Computed values

## (001)-oriented monoclinic HfO2 after surface hydroxylation (7.6 × 10¹⁴ OH/cm² in bridging sites), C atom (in C7H12HfNO; bonded to 3 H and N; one of 2 alike) of the adsorbed product of the step O-Hf(C5H5)(NMe2)2* + H2O → O-Hf(C5H5)(NMe2)(OH)* + HNMe2 (earlier: HfCp(NMe2)3 binds at O-H and loses NMe2 as HNMe2), surface coverage 0.95 nm⁻²
r2SCAN on r2SCAN+rVV10 geometries results
remark: the product may have lower forms
initial-state Bader charge of C (no core hole): 0.31 e
C Bader charge (core-hole state, incl. hole charge): -0.77 e
change in adsorbate Bader electron population from the ground state to the core-hole state (overestimates electron transfer): 0.15
difference between the highest and lowest initial-state C 1s shifts of like atoms: 0.13 eV

## dissociation of adsorbed CH3CH(CH3)OH into adsorbed CH3C(CH3)OH and H on CH2CHCH2-precovered Ir(111) (2.9 CH2CHCH2 per nm²), 1.03 nm² surface supercell
rev-vdW-DF2 results
remark: the layer rearranges into a higher form than its reference, and a lower one may exist
length of the breaking C-H bond in the transition state: 1.67 Å
magnitude of the TS imaginary frequency with the slab atoms held fixed: 701 cm⁻¹
total net Bader charge of the adsorbed species in the TS geometry: 0.11 e
ZPE difference between transition state and initial state: -0.17 eV

## Ta3N5 in Cmcm, Mn on Ta's site, on the 8f site with 6 N neighbours at a mean 2.09 Å
DD-RSH-CAM results
remark: a lower state may be missing; less sure for a partly filled d or f shell; this method missed its lab check
(1-/2-) level relative to the valence band maximum: 1.00 eV
(1-/2-) level's depth below the conduction band minimum: 1.31 eV

## Ge diffusion within the Σ5 symmetric tilt grain boundary with (310) boundary plane and [001] tilt axis in fcc Rh
DFT (r2SCAN) results
remark: this method missed its lab check; may depend on the cell's width
activation enthalpy of diffusion in the [001] direction, including any defect formation enthalpy: 1.83 eV
activation enthalpy of diffusion in the [1-30] direction, including any defect formation enthalpy: 1.77 eV
minimum activation energy over directions, referenced to bulk diffusion: -1.31 eV
Qgb,min − Q_bulk + E_seg: -1.92 eV

## Sc in place of Ga at the 180° domain wall on (11-20) in wurtzite GaN, the armchair inversion boundary, charge 0, one defect per 114 Å² of wall, wall moving held flat
r2SCAN+rVV10 results
remark: not checked against measurements
barrier to the wall stepping through the defect in the more favourable direction: 2.066 eV
Eb (wall step through the defect, harder direction): 2.067 eV
overall DW propagation barrier across the defect site (easier direction): 2.392 eV
overall energy barrier for the domain wall to pass the defect, harder direction: 2.404 eV
domain-wall motion barrier without the defect, for the same wall area: 2.263 eV

## complex of one aluminum vacancy and 3 hydrogen atoms near the a-Al2O3/a-InGaZnO4 interface, a-Al2O3 side of interface 1, d = 1.8 Å
hybrid DFT (HSE06) results
remark: one site in one model
net spin magnetic moment in charge state 0: 0.00 μB

## reaction Ru(cymene)(chd)* → Ru(cymene)* + chd* on Ru(0001) precovered with 3.8 NH per nm², 1.59 nm² cell, chd: 1,3-cyclohexadiene, cymene: p-cymene
harmonic transition-state theory on optB88-vdW//rev-vdW-DF2 results
remark: the same calculation in rev-vdW-DF2 missed its lab check on clean surfaces' barriers; the path may rise further; any barrier to entering the layer is left out; only an estimate, as no saddle converged; may be too fast, as any rise to the separated fragments isn't counted
log₁₀ of the reaction probability per gas-surface collision at 300 °C, without blocking by the layer: -5.7

## Ta2AlC in P6_3/mmc, Nb interstitial (Nb(i))
optB86b-vdW on r2SCAN geometries results
remark: not checked against measurements; it pushes an atom of Al off its site
solution energy of Nb relative to bulk Nb: 2.77 eV

## initially clean Si(100)-p(2×2) buckled-dimer surface with F at a coverage of 13.5 × 10¹⁴ cm⁻², one impact of a neutral 50 eV Ar atom, incident along the normal, on a line that passes 1.99 Å from F 0.9 Å above the top and 1.23 Å from F 0.2 Å below the top, slab at 0 K, depths below the host's highest atom, negative above it
r2SCAN molecular dynamics results
remark: one trajectory, not a mean
slab KE at t = 0.8 fs: 0.00 eV
slab KE at t = 5 fs: 0.00 eV
slab KE at t = 9.2 fs: 0.00 eV
slab KE at t = 13.4 fs: 0.06 eV
slab KE at t = 17.8 fs: 0.71 eV
slab KE at t = 21.5 fs: 4.04 eV

## 4H-silicon carbide, vacancy–Ge complex (V(C)–Ge(Si)), on a hexagonal Si lattice site and a quasi-cubic C lattice site, total spin moment 1 μB in the -1 charge state and 0 μB in the -2 charge state
DD-r2SCAN results
remark: such values missed their lab check
energy released on relaxing charge state -1 from the equilibrium geometry of charge state -2 to its own: 0.64 eV
SHR in charge state -1, from the geometry of charge state -2: 23
effective phonon energy ħΩ in charge state -1, along the -1/-2 configuration coordinate: 25 meV
energy released on relaxing charge state -2 from the equilibrium geometry of charge state -1 to its own: 0.73 eV
SHR in charge state -2, from the geometry of charge state -1: 19
effective phonon energy ħΩ in charge state -2, along the -1/-2 configuration coordinate: 35 meV

## bare Ti(0001) slab, C atom (in C5HF4O2; bonded to H and 2 C, and to 2 Ti of the surface) of reacted hexafluoroacetylacetone (enol) (split into C5HF4O2 (on Ti), 2 × F (on Ti) and H (on Ti)), surface coverage 0.84 nm⁻²
PBEsol ΔSCF on r2SCAN+rVV10 geometries results
remark: its lab check passed, but had no case like this; other products may be lower
C 1s core-level binding energy (CLBE, Fermi-level reference, aligned to one measured peak): 284.78 eV

## quartz (silicon dioxide) in P3_221, vacancy–F complex (V(O)–F(O)), spin state with total moment 0 μB for defect charge +3 and 1 μB for defect charge +2, metastable form of the defect at charge +2
DFT (r2SCAN) results
remark: one charge is never the lowest (negative U); the pair isn't bound at some charges; an unsure charge correction; this method missed its lab check
(3+/2+) level relative to the valence band maximum: 2.25 eV
(3+/2+) level's depth below the conduction band minimum: 4.36 eV

## amorphous indium-zinc oxide (1:5 In:Zn), O atom (bonded to 1 In and 3 Zn; 3.39 Å from the defect) at interstitial H (charge -1; as H on metal; nearest metals Zn at 1.7 Å, Zn at 1.7 Å, Zn at 2.6 Å, In at 2.6 Å and In at 3.3 Å)
DFT (r2SCAN) results
remark: such values missed their lab check; a learned potential made the glass; usually not the lowest form at this charge
¹⁷O quadrupolar coupling constant C_Q: -1.89 MHz
asymmetry ηQ of the quadrupole coupling tensor: 0.79

## amorphous gallium-zinc oxide (5:1 Ga:Zn), O atom (bonded to 2 Ga and 1 Zn; 2.67 Å from the defect) at an O vacancy with one H 4.0 Å away (charge +1; as H on metal; the missing O was bonded to 3 Ga; the metals nearest to the vacant site are Ga at 1.7 Å, Ga at 2.1 Å, Ga at 2.4 Å, Ga at 3.0 Å and Ga at 3.4 Å)
LAK on r2SCAN geometries results
remark: such values missed their lab check; a learned potential made the glass; includes a lasting rearrangement of the glass
¹⁷O quadrupolar coupling constant C_Q: -5.30 MHz

## amorphous indium-gallium oxide (1:2 In:Ga), O atom (bonded to 3 Ga; 2.74 Å from the defect) at an O vacancy holding one H (charge -1; as H on metal; the missing O was bonded to 3 Ga; nearest metals Ga at 1.6 Å, Ga at 2.1 Å, Ga at 2.9 Å, In at 3.1 Å and In at 3.4 Å)
LAK on r2SCAN geometries results
remark: such values missed their lab check; a learned potential made the glass; metals trap two of the electrons, and in HSE06 such forms are almost never as stable as charge +1; includes a lasting rearrangement of the glass
¹⁷O quadrupolar coupling constant C_Q: 6.34 MHz

## non-crystalline In–Ga–Zn oxide with [In]:[Ga]:[Zn] = 2:1:2, O atom (bonded to 1 In, 1 Ga and 2 Zn; 2.58 Å from the defect) at an O vacancy holding one H (charge -1; as H on metal; the missing O was bonded to 1 In, 1 Ga and 1 Zn; nearest metals Ga at 1.8 Å, Zn at 1.9 Å, Zn at 2.5 Å, In at 2.7 Å and Ga at 3.6 Å)
LAK on r2SCAN geometries results
remark: such values missed their lab check; a learned potential made the glass; it may ionize in a larger cell; metals trap two of the electrons, and in HSE06 such forms are almost never as stable as charge +1
¹⁷O quadrupolar coupling constant C_Q: -3.43 MHz